When the reaction CH2N* → CH2* + N* on Si-terminated NiSi2(111) is calculated with RPBE//rev-vdW-DF2 (remark: not checked against measurements), the reaction energy with each species adsorbed separately is 1.09 eV.